Compound & Space group & Case & Functional & Remark & Result \\
\hline
Zn₂InAlO₅ & P6₃/mmc & biaxially strained by +1% in the (0001) plane & MACE-MPA-0 (machine-learned potential) & - & strain-induced change in total energy 1.733 meV per atom; mean in-plane stress σ_∥ (positive = tensile) 2.288 GPa \\
MgSiN2 & R-3m & - & revPBE & - & total energy with respect to the Pna21 structure 306.4 meV per atom \\
Bi₅SbAs₆ & Cm & - & PBE & - & average DOS within approximately ±0.4 eV of the Fermi level 0.216 states/eV per atom \\
Sn₂Ge₂SeSTe₂ & Pm & biaxially strained by +1.5% in the (001) plane & HSEsol & doubtful: the step to a band edge, which was taken from another method's bands, may not hold here & computed bandgap 0.63 eV \\